Q: What does r2SCAN+rVV10 give for Ta₃Pd₆Hg₂ (Immm)?
A: The cell volume per atom is 16.4 Å³/atom.

Q: What does r2SCAN+rVV10 give for Na4P2Se6 (P-1)?
A: The incompressibility is 14 GPa.

Task: estimate the r2SCAN result for MnSi2 (Fddd).
Answer: formation energy from the elements -0.11 eV per atom

Task: estimate the HSE06 result for N-Nb2O5 (C2/m).
Answer: calculated smallest direct band-gap energy Eg,dir 3.37 eV
Measurements on Nb2O5 (orthorhombic, Pbam) find a band gap of 3.5 eV.

Q: What does RPBE give for the (110) surface of LaRu2Si (Cmcm)?
A: The ΔE_ads of undissociated N₂ at the RPBE level is -0.80 eV.

Q: What does r2SCAN give for Sc₃C₂(10-11) (P3m1) (remark: may be polar)?
A: The surface energy γ is 1.24 J m⁻².

Q: What does RPBE give for Ba₃GeO₄(11-20) (R3m)?
A: The Ead of N using RPBE is 1.83 eV.

Q: What does r2SCAN give for ScNb₃S₆ (P6₃22)?
A: The shear modulus G is 64 GPa and the Young's modulus is 157 GPa.

Q: What does r2SCAN+U give for LiFeSnO₄ (Pnma)?
A: The density ρ is 5.12 g/cm³ and the E_compound − E_competing phases is 73 meV/atom.
Experimentally, LiFeSnO4 (Pnma) has a density of 5.32 g/cm³ (ramsdellite, powder, high-temperature form).

Task: estimate the band alignment in G0W0 (on r2SCAN's bands) result for ScSbO₄(102) (P2/c).
Answer: G0W0 ionization potential 9.28 eV and G0W0 electron affinity of the most stable surface 4.70 eV

Q: What does r2SCAN+rVV10 give for Ag3VS4 (P-43m)?
A: The net magnetization is 0.00 Bohr magnetons per atom.

Task: estimate the HSE06+D3 result for SbSiTe₃ (R-3).
Answer: net magnetization 0.00 Bohr magnetons per atom